According to WC, Te [Pm-3m] has a calculated E_gap of 0.0 eV. Experiment gives Te (P3121) a band gap of 0.33 eV.

According to r2SCAN, an orthorhombic TiNbO₄(100) slab [Imm2, orthorhombic] (5.9-Å-thick slab) has a calculated E_gap of 0.0 eV.

At the rev-vdW-DF2 level, SnBiSbTe4 [R3m] shows a lowest optical phonon frequency at Γ (imaginary shown as negative) of 32.88 cm^-1.

According to GFN1-xTB (tight binding), an antimony-on-selenium substitution (Sb_Se) (site 2 of 4) in trigonal ordered PtS₀.₄Se₁.₆ [P3̄m1, trigonal] (Sb doping level: 12.5%) has an electronic DOS in a window of about ±0.4 eV centered on the Fermi energy of 0.364 states/eV per atom.

At the r²SCAN+rVV10 level, rhombohedral Co₂TiSnO₆ [R3, rhombohedral] shows an electron band mass of 1.62 mₑ.

According to r²SCAN+D3(BJ)-ATM, a neutral oxygen interstitial (Oᵢ) in orthorhombic Bi₂SO₅ [Aem2, orthorhombic] (cell size N_atoms = 32) has a calculated maximum gap around the Fermi energy of 2.238 eV and a calculated occupied-unoccupied gap of 2.238 eV.

At the HSE06@PBE level, a neutral mercury antisite on the barium site (Hg_Ba) in rhombohedral BaHgO₂ [R3̄m, rhombohedral] (cell size N_atoms = 28) shows a calculated maximum gap around the Fermi energy of 3.194 eV and a calculated occupied-unoccupied gap of 3.194 eV.

At the MACE-MPA-0 (machine-learned potential) level, a tetragonal Ta₂N(110) slab [I4₁/amd, tetragonal] (4.6-Å-thick slab) shows a surface energy σ of 2.3 J m⁻².

According to LDA, Sn2SiGeO8 [Pmmm] has an electron band mass of 0.23 mₑ.

At the PBE+D3(BJ) level, a tetragonal LiAlO₂(001) slab [P4₁2₁2, tetragonal] (7.9-Å-thick slab) shows a conduction band minimum below the vacuum level of 2.5 eV.

At the PBE level, a selenium-on-antimony substitution (Se_Sb) (next to 2 Ga and 2 In) in triclinic ordered In₀.₅Ga₀.₅Sb [P1, triclinic] (sublattice concentration 1/18) (remark: doubtful: it includes the strain energy of another functional's geometry) shows a ΔE_sub of -0.6 eV.

At the r2SCAN level, a rhombohedral MgInAlO₄(112̄0) slab [R3m, rhombohedral] (6.6-Å-thick slab) shows a conduction band minimum below the vacuum level of 3.6 eV.